Calculations on PdTiGe2 in Pmm2 with MACE-MPA-0 (machine-learned potential) (remark: doubtful: it relaxed to a cell whose proportions differ from the given one's by over 8%) yield an incompressibility of 111 GPa.
Calculations on GaAlNAs in P3m1 (+1.6% biaxial strain in the (0001) plane) with PET-MAD-S 1.6 (machine-learned potential) yield a total energy per atom referenced to zero strain of 4.715 meV/atom and a half-trace of the in-plane stress tensor (compression negative) of 2.881 GPa.
With DFT (LDA), we obtain for Cd2Si2S3Te3 in C2/m, monoclinic (remark: doubtful) a density of states within about 0.2 eV of the Fermi energy of 0.325 states/eV per atom.
Calculations on ScTaMnCo in P4mm, tetragonal with DFT-PBEsol yield an average band velocity magnitude at EF of 2.545 10⁵ m/s and a maximum atom-resolved spin moment of 0.036 Bohr magnetons.
Calculations on Co3Ni4Ag in P2/m, monoclinic with revTPSS (remark: doubtful: it includes the strain energy of another functional's geometry) yield an E_form of 0.20 eV per atom.
Calculations on HfZrSi2 in P21/m, monoclinic (+1% biaxial strain in the (001) plane) with DFT-PBE yield a density of states within about 0.2 eV of the Fermi energy of 0.243 states/eV per atom, a total energy per atom referenced to zero strain of 2.811 meV/atom and a half-trace of the in-plane stress tensor (compression negative) of 2.659 GPa.
With DFT-PBE, we obtain for ScAlO3 (scandium aluminate) in C2/m, monoclinic (remark: doubtful) a harmonic mean of the directional hole effective masses of 2.272 m_e.
With DFT-PBE, we obtain for FeB-type hafnium monosilicide in Pnma, orthorhombic (-1% biaxial strain in the (001) plane) a density of states within about 0.2 eV of the Fermi energy of 0.234 states/eV per atom, a total energy per atom referenced to zero strain of 3.527 meV/atom and a half-trace of the in-plane stress tensor (compression negative) of -3.310 GPa.
With DFT-PBE, we obtain for CaMnS2 in I41/amd, tetragonal an E_form of -1.31 eV per atom.
With MACE-MPA-0 (machine-learned potential), we obtain for MgAl2PbO6 in P4/mmm, tetragonal a volume of 10.7 Å³ per atom.
With DFT-r2SCAN, we obtain for Zn7SeSTe5 in Cm, monoclinic a volume of 26.2 Å³ per atom.
Calculations on PbBi in Fm-3m with WC (remark: doubtful: the k-mesh, or the interpolation on it, may be too coarse) yield a density of states within about 0.2 eV of the Fermi energy of 0.707 states/eV per atom and an average band velocity magnitude at EF of 13.08 10⁵ m/s.
With DFT-r2SCAN, we obtain for InAs (indium(III) arsenide) in P4/mmm, tetragonal (remark: doubtful) a density of states within about 0.2 eV of the Fermi energy of 0.413 states/eV per atom and an average band velocity magnitude at EF of 12.52 10⁵ m/s.
With DFT (LDA), we obtain for In2Ga5P7 in R3m, rhombohedral (-0.75% biaxial strain in the (0001) plane) a calculated energy band gap of 0.58 eV.
With PBE0@PBE, we obtain for LiF2H in R-3m (+2% biaxial strain in the (0001) plane) a calculated smallest valence-to-conduction band gap at the same k-point of 10.91 eV.
With PBEsol+D3, we obtain for alpha-sodium hydroxide (started as P21/m) (remark: doubtful: it relaxed to a cell whose proportions differ from the given one's by over 8%) an E_form of -1.53 eV per atom. In experiments on it, the formation enthalpy is -425 kJ/mol (rhombic, 298 K).